DFT (r2SCAN) gives Au2In2SeF6 (Fd-3m, cubic) a ground-state exciton binding energy including lattice screening of 0.1108 eV, a phonon-screened radius of the lowest exciton of 7.8 Å, a relative decrease in exciton binding energy from phonon screening (lowest exciton, direct or indirect) of 59 % and an energy below which phonons contribute 90% of the ionic screening of 64 meV.